Simulation summary

Task: estimate the r²SCAN with half a core hole result for an O atom (neighbours Zn at 1.99 Å (which has 4 O), Zn at 2.09 Å (4 O), In at 2.16 Å (5 O), In at 2.26 Å (5 O)) in InGaZnO₄ in a low-density amorphous state at 5.24 g/cm³ (defect-free, quenched sample 1, 1 eV broadening, energy scale calibrated to ZnO's measured peak) (remark: not checked against measurements; a learned potential made the glass).
Answer: O K-edge σ_abs at peak 1 of 3 1.28 Mb, O K-edge absorption cross section at the 2nd of 3 peaks 0.56 Mb and O K-edge XANES peak cross-section (peak 3 of 3) 0.50 Mb